ωB97M-V/C-PCM//B3LYP-D4 predicts that Zr–O bond cleavage in Zr(OH)3-OZr(OH)3 (a cluster model of ZrO2) by HF in aqueous solution (3 further explicit waters, etchant at 1 mol/L, a path on which the metal first binds the new group) (remark: this method missed its lab check; the change with temperature is unreliable; the metal has fewer neighbors than in many solids, so may react far more easily than its film; the metal may hold too few waters; ωB97M-V's barriers on metals are below measured ones; forms with a further bridge, which can be much lower, were left out) has a log₁₀(k_TST/s⁻¹) per bond (80 °C, [etchant] = 1 M) of 2.8.
ωB97M-V/C-PCM//B3LYP-D4 predicts that the oxidation of the Si–Si bond in the silicon cluster model SiHF2-SiH3 by HO2⁻ in aqueous solution (3 further explicit waters, etchant at 1 mol/L, multistep oxidation) (remark: this method missed its lab check; the change with temperature is unreliable; another path, with a much lower barrier, may be taken instead) has a log₁₀(k_TST/s⁻¹) per bond (80 °C, [etchant] = 1 M) of 6.9.
PBE0-D3(BJ)/SMD//B3LYP-D4 gives Ge–Ge oxidation by H2O2(aq) in the Ge(GeH3)2F-GeH3 cluster model of Ge (3 further explicit waters, etchant at 1 mol/L, multistep oxidation) (remark: this method missed its lab check; the change with temperature is unreliable; ωB97M-V's barriers for Ge and SiGe are far above those from measured etch rates) a log₁₀(k_TST/s⁻¹) per bond (80 °C, [etchant] = 1 M) of -6.9.
PBE0-D3(BJ)/SMD//B3LYP-D4 predicts that the aqueous cleavage of the Si-O bond of SiH-O at a corner of the cage Si4O6, whose other corners bear H (a cluster model of hydrogen silsesquioxane) by acid hydrolysis with H3O⁺ (3 further explicit waters, etchant at 1 mol/L, associative path) (remark: this method missed its lab check; the change with temperature is unreliable; probably too high, as the hydronium must stay beside the bond) has a log₁₀(k_TST/s⁻¹) per bond (80 °C, [etchant] = 1 M) of 1.8 and a log₁₀(k_TST/s⁻¹) per bond (160 °C, [etchant] = 1 M) of 2.0.
PBE0-D3(BJ)/SMD//B3LYP-D4 gives Ta–O bond cleavage in TaO(OH)2-OTaO(OH)2 (a cluster model of Ta2O5) by HCl in aqueous solution (3 further explicit waters, etchant at 1 mol/L, its parts already together, a path on which the metal first binds the new group) (remark: this method missed its lab check; the change with temperature is unreliable; rough, as its top isn't a saddle; the metal has fewer neighbors than in many solids, so may react far more easily than its film; the metal may hold too few waters; ωB97M-V's barriers on metals are below measured ones; forms with a further bridge, which can be much lower, were left out) a log10(k_Eyring/s⁻¹) per bond at 80 °C with 1 mol/L pre-associated etchant of 6.9.
PBE0-D3(BJ)/SMD//B3LYP-D4 gives the aqueous oxidation of the Al-Sb bond of Al(OH)2(H2O)-SbH2 (a cluster model of AlSb) by H2O2 (3 further explicit waters, etchant at 1 mol/L, multistep oxidation) (remark: this method missed its lab check; the change with temperature is unreliable; the metal has fewer neighbors than in many solids, so may react far more easily than its film; the metal may hold too few waters; ωB97M-V's barriers on metals are below measured ones) a log₁₀(k_TST/s⁻¹) per bond (80 °C, [etchant] = 1 M) of 5.9.
ωB97M-V/C-PCM//B3LYP-D4 gives Ti–O bond cleavage in Ti(OH)2F-OTi(OH)3 (a cluster model of TiO2) by H3PO4 in aqueous solution (3 further explicit waters, etchant at 1 mol/L, a path on which the metal first binds the new group) (remark: this method missed its lab check; the change with temperature is unreliable; rough, as its top isn't a saddle; the metal has fewer neighbors than in many solids, so may react far more easily than its film; the metal may hold too few waters; ωB97M-V's barriers on metals are below measured ones; forms with a further bridge, which can be much lower, were left out) a log₁₀(k_TST/s⁻¹) per bond (80 °C, [etchant] = 1 M) of 3.7 and a log₁₀(k_TST/s⁻¹) per bond (160 °C, [etchant] = 1 M) of 5.4.
LC-ωPBE-D3(BJ)/SMD//B3LYP-D4 gives the aqueous cleavage of the Ge-O bond of GeH2(GeH3)-OH (a cluster model of germanium) by HF with H3O⁺ (3 further explicit waters, etchant at 1 mol/L, its parts already together, associative path) (remark: this method missed its lab check; the change with temperature is unreliable; rough, as its top isn't a saddle) a log10(k_Eyring/s⁻¹) per bond at 80 °C with 1 mol/L pre-associated etchant of 9.0.
LC-ωPBE-D3(BJ)/SMD//B3LYP-D4 gives the oxidation of the Ge–H bond in the SiGe cluster model Ge(SiH3)2(OH)–H by HO2⁻ in water (3 further explicit waters, etchant at 1 mol/L, multistep oxidation) (remark: this method missed its lab check; the change with temperature is unreliable; ωB97M-V's barriers for Ge and SiGe are far above those from measured etch rates) a log₁₀(k_TST/s⁻¹) per bond (80 °C, [etchant] = 1 M) of -9.6.
LC-ωPBE-D3(BJ)/SMD//B3LYP-D4 predicts that Si–O bond scission by HF(aq) at SiF2-O in the SiF2O(SiH2O)2 ring model of strained SiO2 (3 further explicit waters, etchant at 1 mol/L, associative path) (remark: this method missed its lab check; the change with temperature is unreliable) has a log₁₀(k_TST/s⁻¹) per bond (80 °C, [etchant] = 1 M) of 5.0.
ωB97M-V/C-PCM//B3LYP-D4 gives aqueous-phase scission of the silicon–tin bond in SiF3-SnH3 (a molecular model for SiGeSn) by the F⁻ ion (3 further explicit waters, etchant at 1 mol/L, associative path) (remark: this method missed its lab check; the change with temperature is unreliable; rough, as its top isn't a saddle) a log₁₀(k_TST/s⁻¹) per bond (80 °C, [etchant] = 1 M) of 7.1.
PBE0-D3(BJ)/SMD//B3LYP-D4 predicts that Ge–Ge scission by HF in aqueous media (germanium modeled as the Ge(GeH3)(OH)2–GeH3 cluster) (3 further explicit waters, etchant at 1 mol/L, associative path) (remark: this method missed its lab check; the change with temperature is unreliable; ωB97M-V's barriers for Ge and SiGe are far above those from measured etch rates) has a log₁₀(k_TST/s⁻¹) per bond (80 °C, [etchant] = 1 M) of -7.5.
LC-ωPBE-D3(BJ)/SMD//B3LYP-D4 predicts that aqueous-phase scission of the tungsten–oxygen bond in WO2(OH)-OWO2OH (a molecular model for WO3) by the F⁻ ion (3 further explicit waters, etchant at 1 mol/L, a path on which the metal first binds the new group) (remark: this method missed its lab check; the change with temperature is unreliable; the metal has fewer neighbors than in many solids, so may react far more easily than its film; the metal may hold too few waters; ωB97M-V's barriers on metals are below measured ones; forms with a further bridge, which can be much lower, were left out) has a log₁₀(k_TST/s⁻¹) per bond (80 °C, [etchant] = 1 M) of 7.1.
PBE0-D3(BJ)/SMD//B3LYP-D4 predicts that the aqueous cleavage of the Si-Ge bond of SiH2(OH)-Ge(GeH3)3 (a cluster model of SiGe) by OH⁻ (3 further explicit waters, etchant at 1 mol/L, associative path) (remark: this method missed its lab check; the change with temperature is unreliable; ωB97M-V's barriers for Ge and SiGe are far above those from measured etch rates) has a log₁₀(k_TST/s⁻¹) per bond (80 °C, [etchant] = 1 M) of 3.9.
PBE0-D3(BJ)/SMD//B3LYP-D4 gives the aqueous cleavage of the Si-O bond of SiH2(OSiH3)-OSiH3 (a cluster model of hydrogen silsesquioxane) by OH⁻ (3 further explicit waters, etchant at 1 mol/L, associative path) (remark: this method missed its lab check; the change with temperature is unreliable) a log₁₀(k_TST/s⁻¹) per bond (80 °C, [etchant] = 1 M) of 5.0.
ωB97M-V/C-PCM//B3LYP-D4 gives the aqueous cleavage of the Si-O bond of Si(OH)3-OSi(OH)3 (a cluster model of SiO2) by water (helped by acetic acid) (3 further explicit waters, etchant at 1 mol/L, associative path) (remark: this method missed its lab check; the change with temperature is unreliable) a log₁₀(k_TST/s⁻¹) per bond (80 °C, [etchant] = 1 M) of -2.5.
ωB97M-V/C-PCM//B3LYP-D4 predicts that the aqueous cleavage of the Si-Ge bond of Si(OSiH3)(GeH3)2-GeH3 (a cluster model of SiGe under its native oxide) by HF (3 further explicit waters, etchant at 1 mol/L, associative path) (remark: this method missed its lab check; the change with temperature is unreliable; ωB97M-V's barriers for Ge and SiGe are far above those from measured etch rates) has a log₁₀(k_TST/s⁻¹) per bond (80 °C, [etchant] = 1 M) of -2.2.
LC-ωPBE-D3(BJ)/SMD//B3LYP-D4 predicts that the rupture of the Si–N linkage upon H2PO4⁻ attack on Si(NH2)2(OH)–NHSiH3 (a molecular model of silicon nitride) in aqueous media (3 further explicit waters, etchant at 1 mol/L, associative path) (remark: this method missed its lab check; the change with temperature is unreliable; ωB97M-V's Si-N barriers are far below those from measured etch rates) has a log₁₀(k_TST/s⁻¹) per bond (80 °C, [etchant] = 1 M) of 6.1 and a log₁₀(k_TST/s⁻¹) per bond (160 °C, [etchant] = 1 M) of 5.5.
ωB97M-V/C-PCM//B3LYP-D4 gives the aqueous-phase scission of the Si–Si bond in SiH3-SiH3 (a molecular model of silicon) by NH3 (3 further explicit waters, etchant at 1 mol/L, direct path with no adduct) (remark: this method missed its lab check; the change with temperature is unreliable) a log₁₀(k_TST/s⁻¹) per bond (80 °C, [etchant] = 1 M) of -9.9.
ωB97M-V/C-PCM//B3LYP-D4 gives the breaking of the germanium-germanium bond in Ge(GeH3)2F-GeH3 (a molecular model of germanium) by the HF2⁻ ion in water (3 further explicit waters, etchant at 1 mol/L, associative path) (remark: this method missed its lab check; the change with temperature is unreliable; ωB97M-V's barriers for Ge and SiGe are far above those from measured etch rates) a log₁₀(k_TST/s⁻¹) per bond (80 °C, [etchant] = 1 M) of -6.8.
LC-ωPBE-D3(BJ)/SMD//B3LYP-D4 gives the aqueous cleavage of the Si-O bond of SiH2(OSiH3)-OSiH3 (a cluster model of hydrogen silsesquioxane) by water (helped by H3PO4) (3 further explicit waters, etchant at 1 mol/L, associative path) (remark: this method missed its lab check; the change with temperature is unreliable) a log₁₀(k_TST/s⁻¹) per bond (80 °C, [etchant] = 1 M) of 0.5 and a log₁₀(k_TST/s⁻¹) per bond (160 °C, [etchant] = 1 M) of 0.7.
ωB97M-V/C-PCM//B3LYP-D4 gives the reaction of the silicon oxynitride model cluster Si(NH2)3-OSiH3 with aqueous F⁻ to break the Si–O bond (3 further explicit waters, etchant at 1 mol/L, associative path) (remark: this method missed its lab check; the change with temperature is unreliable) a log₁₀(k_TST/s⁻¹) per bond (80 °C, [etchant] = 1 M) of 0.7.
PBE0-D3(BJ)/SMD//B3LYP-D4 gives HF-mediated Ge–O bond cleavage of Ge(OH)3-OH in water (3 further explicit waters, etchant at 1 mol/L, associative path) (remark: this method missed its lab check; the change with temperature is unreliable) a log₁₀(k_TST/s⁻¹) per bond (80 °C, [etchant] = 1 M) of 5.5.
LC-ωPBE-D3(BJ)/SMD//B3LYP-D4 predicts that the aqueous oxidation of the Si-Si bond of SiH-Si at a corner of a ten-atom cage cut from silicon and capped with H, as on a (111) face (a cluster model of silicon) by peracetic acid (3 further explicit waters, etchant at 1 mol/L, one-step oxidation) (remark: this method missed its lab check; the change with temperature is unreliable) has a log₁₀(k_TST/s⁻¹) per bond (80 °C, [etchant] = 1 M) of -9.7.